DFT results

A surface Zr atom (bonded to 6 O and H; 1.1 Å below the adsorbate-free surface's top heavy atom) beside intact adsorbed SiH2(NEt2)2 on bare m-ZrO2(-111) surface (θ = 0.75 nm⁻²) was studied in r2SCAN ΔSCF on r2SCAN+rVV10 geometries (remark: its lab check passed, but had no case like this; its calibration, in a metal, may not carry over; less sure for a transition metal in a compound), where its Zr 3d5/2 binding energy (referenced to the vacuum level of the adsorbate-free surface, calibrated to one measured line) equals 186.79 eV.